Computed values

With CCSD(T)//ωB97X-D3(BJ), we obtain for the gas-phase dissociative ionization e⁻ + GaMe2(iPr) → GaMe(iPr) + CH3⁺ + 2 e⁻ (remark: not checked against measurements) a 0 K thermochemical threshold energy of 13.04 eV.

With PBE0-D3(BJ)//ωB97X-D3(BJ), we obtain for the P⁺ + I + 2e⁻ channel of gas-phase PI electron ionization (remark: not checked against measurements) a 0 K thermochemical threshold energy of 12.85 eV.

Calculations on the gas-phase dissociative ionization e⁻ + triazole → C2H2N3 (SMILES C1=NC=N[N]1) + H⁺ + 2 e⁻ (parent molecule: 1,2,4-triazole) with r2SCAN-D4//ωB97X-D3(BJ) yield a 0 K thermochemical threshold energy of 18.16 eV.

With CCSD(T)//ωB97X-D3(BJ), we obtain for the gas-phase dissociative ionization e⁻ + SiMe2Br → SiMe2 + Br⁺ + 2 e⁻ (remark: not checked against measurements) a 0 K thermochemical threshold energy of 14.70 eV.

With r2SCAN-D4//ωB97X-D3(BJ), we obtain for electron-impact cracking of Pt(CO)2(PF3) gas to Pt(CO)2⁺ + PF3 + 2e⁻ (remark: not checked against measurements) a 0 K thermochemical threshold energy of 10.51 eV.

Calculations on the electron-induced gas-phase heterolytic cleavage of GeCl3(OSiH3) to GeCl3⁻ and SiH3O⁺ with rearrangement of the cation with r2SCAN-D4//ωB97X-D3(BJ) (remark: not checked against measurements) yield a 0 K thermochemical threshold energy of 6.73 eV.

Calculations on the dissociative attachment process e + SbCl2Br → Cl⁻ + SbClBr in the gas phase with PBE0-D3(BJ)//ωB97X-D3(BJ) (remark: not checked against measurements) yield a 0 K thermochemical threshold energy of -0.20 eV.

Calculations on the gas-phase dissociative ionization e⁻ + GaH3(thf) → GaH2(thf) + H⁺ + 2 e⁻ (thf: tetrahydrofuran) with r2SCAN-D4//ωB97X-D3(BJ) (remark: not checked against measurements) yield a 0 K thermochemical threshold energy of 17.04 eV.

With r2SCAN-D4//ωB97X-D3(BJ), we obtain for the gas-phase dissociative ionization e⁻ + GeEt3Cl → GeEt3 + Cl⁺ + 2 e⁻ (remark: not checked against measurements) a 0 K thermochemical threshold energy of 17.49 eV.

With r2SCAN-D4//ωB97X-D3(BJ), we obtain for the AlCl2(C2H4) + Cl⁺ + 2e⁻ channel in the electron ionization of gas-phase AlCl3(C2H4) (remark: not checked against measurements) a 0 K thermochemical threshold energy of 17.28 eV.

With ωB97M-V//ωB97X-D3(BJ), we obtain for the gas-phase dissociative ionization e⁻ + NF2Cl → NF2⁺ + Cl + 2 e⁻ (remark: not checked against measurements) a 0 K thermochemical threshold energy of 13.03 eV.

With r2SCAN-D4//ωB97X-D3(BJ), we obtain for the gas-phase dissociative ionization e⁻ + MgH(NHMe) → MgH + NHMe⁺ (rearranged) + 2 e⁻ (remark: not checked against measurements) a 0 K thermochemical threshold energy of 9.11 eV.